Calculated properties

RPBE ΔSCF on r2SCAN+rVV10 geometries predicts that a surface Ni atom (bonded to 4 Si, and to N of the adsorbate; 0.7 Å above the adsorbate-free surface's top heavy atom) beside intact adsorbed Ta(NtBu)(NEt2)3 on bare NiSi(010), in the setting Pnma, whose b is the shortest axis (coverage 0.44 per nm²) (remark: its lab check passed, but had no case like this; the thin slab distorts; the surface is metastable, as it has a lower form) has a Ni 2p3/2 core-level shift with respect to the substrate line of -0.67 eV.

RPBE ΔSCF on r2SCAN+rVV10 geometries gives a surface Ni atom (bonded to H and 9 Ni, and to Si of the adsorbate; 0.1 Å above the adsorbate-free surface's top heavy atom; one of 3 alike) beside the adsorbed product of the step SiH4 → SiH3* + H* on clean Ni(111) surface (surface coverage 1.20 nm⁻²) (remark: its lab check passed, but had no case like this; the product may have lower forms; about the mean of a spin-split line) a Ni 2p3/2 core-level shift with respect to the substrate line of 0.44 eV.

PBEsol ΔSCF on r2SCAN+rVV10 geometries gives a Ni atom (bonded to 4 C, and to 3 Ru of the surface) of intact adsorbed NiCp2 on O(2×2)/Ru(0001) surface with hcp-site O at 1/4 ML coverage (surface coverage 0.99 nm⁻²) (remark: not checked against measurements; partly dissociated, with a bond stretched by over 18%; less sure for a transition metal in a compound) a shift in Ni 2p3/2 core ionisation energy (binding energy plus adsorbate-free surface work function) relative to nickel attached to 4 C in Ni(CO)₄ gas of -4.65 eV.